When ScTaC2 (No. 227) is calculated with GGA-PBEsol, the calculated density is 9.076 g/cm^3, the mean NN distance is 2.232 Å and the unit cell dimension a is 9.011 Å.
When Ba2ZrTiO6 (No. 225) (+4.5% (001) biaxial strain, out-of-plane dimension fixed) is calculated with GGA-PBE, the mean NN distance is 2.249 Å, the minimum first-shell coordination distance d_min of O is 1.985 Å and the longest O–X distance (X = first-shell neighbor) is 2.195 Å.